DFT results

We ran r²SCAN+DMFT at 600 K with a fixed double counting, paramagnetic on La2Co2In in Cmmm (double counting: fixed, bands: r2scan, kelvin: 600) and found that its paramagnetic DMFT band gap is 0.0 eV, its m*/m_band (DMFT) is 1.40, its DMFT-calculated electronic heat capacity coefficient per f.u. is 15.0 mJ/(mol K²), its maximum single-axis long-lived local moment of the paramagnetic phase from DMFT is 0.35 μB and its largest equal-time local moment along one axis in DMFT is 1.47 μB.
We ran r2SCAN on Li2YMn2Zr2N6H in Cm and found that its ρ is 5.01 g/cc, its formation energy ΔE_cp relative to the most competing phases is 115 meV atom⁻¹ and its cohesive energy is 5.16 eV/atom.
Experimentally, MgTe (wurtzite (B4), P63mc) has a formation enthalpy of -208 kJ/mol, or -1.08 eV/atom (298 K). When magnesium telluride in P6_422 is calculated with r²SCAN+rVV10, the heat of formation is -0.94 eV/atom.
We ran r2SCAN on LiHfNiAl in F-43m and found that its theoretical VBM–CBM gap is 0.89 eV.
When Ga2TiS4 in P-3m1 is calculated with r²SCAN+rVV10 (remark: the magnetic order is undecided), the maximum local magnetic moment is 1.09 μB, the saturation magnetization is 0.00 T and the abs((N_↑ − N_↓)/(N_↑ + N_↓)) at E_F is 0.00 %.
We ran HSE06 on K3V2O6 in Cmmm and found that its theoretical minimum direct energy gap is 2.36 eV and its ρ is 3.35 g/cc.
We ran r²SCAN+rVV10 on GeTaS4 in P2_1/m and found that its volume is 21.6 Å^3/atom.
When NiZnAsBr in I4/mmm is calculated with r²SCAN+rVV10, the volume is 22.4 Å^3/atom.